Calculated properties

crystal  symmetry  case  method  κL along c at 300 K (r2SCAN-BTE) [W m⁻¹ K⁻¹]
BiCuSe2  Pnma  temperature: 300  r2SCAN+rVV10  0.80